First-principles data

1. tarbuttite (HZn2PO5), Zn-site Cu (CuZn) (site 1 of 2), substitution level 1/8: HSE03 calculated energy separation between the highest filled and lowest empty states 3.786 eV, net spin magnetic moment per cell 1 μB, maximum site-projected spin moment 0.780 μB
2. tetragonal ordered PbZr0.5Ti0.5O3 (P4mm), neutral vacancy on the O sublattice (VO) (next to 1 Ti), supercell of 30 atoms: LDA net spin magnetic moment per cell 0.092 μB, maximum site-projected spin moment 0.028 μB
3. trigonal ordered Zn0.5Cd0.5Se0.75Te0.25 (P3m1), Cd-site Al (AlCd) (next to 3 Se and 1 Te), 12.5% Al substitution: PBE calculated width of the largest electronic gap close to EF 0.515 eV, calculated energy separation between the highest filled and lowest empty states 0.000 eV
4. Ni (Fm-3m), (111) surface, 10.0 Å film: AM05 surface formation energy 2.63 J m-2 [measured: Ni (fcc, Fm-3m): mean surface energy = 1.8 J/m²]
5. MoReS4 (C2/m), sheet, 1 layer: PBE+D3(BJ) cleavage energy Ecl 0.59 J m-2
6. Pb2SSe (P4mm), (110) surface, 9.2 Å film: PBE valence band maximum below the vacuum level 4.57 eV
7. herzenbergite (SnS), sheet, 1 ML: rVV10 cleavage energy Ecl 0.55 J m-2
8. monoclinic ordered Mg0.375Zn0.625S (Pm), Zn-site Cd (CdZn) (site 5 of 5), substitution level 1/10: PBEsol calculated width of the largest electronic gap close to EF 2.225 eV, calculated energy separation between the highest filled and lowest empty states 2.225 eV